DFT results

formula, symmetry, method, result
Mg3Pd, P63/mmc, DFT-r2SCAN, enthalpy of formation -0.39 eV atom⁻¹
tetragonal Rh3CuGa4, I4/mmm, DFT-r2SCAN, incompressibility 175 GPa
CaLaSi2, Pmc21, DFT-r2SCAN, net magnetic moment μ 0.12 μ_B/atom
TlMnSn2Cl8, P-1, r2SCAN+U+rVV10, depth of the opposite-spin VBM below the overall VBM 0.00 eV; spin splitting between the conduction band edges 2.33 eV
orthorhombic CaBi2Se4, Cmcm, r2SCAN+rVV10, effective mass of electrons along the crystallographic a axis 0.13 m0; me* along b 0.23 m0; electron effective mass along c 0.83 m0
monoclinic Pb2InNpCl8, P2/m, r2SCAN+rVV10, enthalpy of formation -1.64 eV atom⁻¹
tetragonal AgZnGa2, P4/mmm, DFT-r2SCAN, dNN(Ag–Zn) 2.84 Å; smallest gallium–gallium separation d_min 2.84 Å
Ta2MnRu5B2, P4/mbm, DFT-r2SCAN, magnitude of ms(Mn) with SOC 3.28 μ_B; total ms (with SOC) 2.77 μB per formula unit